{"formula": "PdGeS3", "sg": "Cmc21", "case": "sheet, 2 layers thick", "xc": "HSE12", "calculated band gap [eV]": 2.2}
{"formula": "RaCa2As2", "sg": "P-3m1", "xc": "r²SCAN", "calculated band gap [eV]": 1.8}